Computed values

SCC-DFTB (tight binding) predicts that BC8 elemental silicon has a bulk modulus of 101 GPa. When it is measured, the bulk modulus is 117 GPa (Si-III (bc8), pressure derivative fixed at 5, compression).

r2SCAN+rVV10 gives ordered Sn$_{0.5}$Ge$_{1.5}$SiN$_{4}$ (Pm, no. 6) (+4.5% shear, axes [001] and [010]) a mean electron effective mass of 0.31 m_e.

PBE predicts that B2 potassium bromide has a density of 3.007 g/cm³, a mean distance to the nearest neighbour of 3.495 Å, a lattice constant a of 4.035 Å and a mean distance from the K site to its 8 nearest neighbours of 3.495 Å. Measurements on KBr (NaCl type, Fm-3m) find a density of 2.75 g/cm³ (293 K, X-ray).

Stillinger-Weber (force field) gives ordered Cd$_{0.25}$Zn$_{0.75}$Se$_{0.5}$Te$_{0.5}$ (P$\bar{4}$m2, no. 115) a bulk modulus of 61 GPa.

PBE+U gives rock-salt neodymium monoselenide a density of states within about 0.2 eV of the Fermi level of 0.682 states/eV per atom, a mean Fermi velocity of 5.766 10⁵ m/s, a spin polarisation near the Fermi level of 39.17 % and a largest spin moment on one atom of 3.078 μB. As measured, it has an ordered moment of 1.57 μB (cubic, for Nd, 4.2 K).

PBEsol gives In$_{2}$GaBi$_{3}$ (C222, no. 21) (ε$_{biax}$ = +1.6% in the (100) plane, all other strains zero) a mean distance to the nearest neighbour of 3.059 Å, a shortest distance from In to its first shell of neighbours of 3.068 Å and a longest distance from In to its first shell of neighbours of 3.898 Å.

PBE predicts that Ta$_{3}$CoAl$_{2}$C (Fd$\bar{3}$m, no. 227) has a formation energy of -0.58 eV/atom.

rev-vdW-DF2 predicts that Cd8S3Se3Te2 (P4mm) has a volume of 23.7 Å³/atom.